Calculated properties

With r2SCAN meta-GGA, we obtain for Ga on Al's site in zinc-blende AlP [F-43m] (neutral) a distance from Ga to P (the 4 nearest P) of 2.37 Å and a stretching force constant between Ga and P (the 4 nearest P) of 5.8 eV/Å².